- amorphous InGaZnO4, Ga atom (bonded to 5 O; 3.28 Å from the defect) at an O vacancy holding one H (charge -1; as H on metal; the missing O was bonded to 3 In and 1 Zn; nearest metals Zn at 1.5 Å, Zn at 1.7 Å, Zn at 1.8 Å, Zn at 2.4 Å and Zn at 3.2 Å): LAK on r²SCAN geometries (remark: such values missed their lab check; a learned potential made the glass; metals trap two of the electrons, and in HSE06 such forms are almost never as stable as charge +1; includes a lasting rearrangement of the glass) ⁷¹Ga quadrupolar coupling constant C_Q -19.3 MHz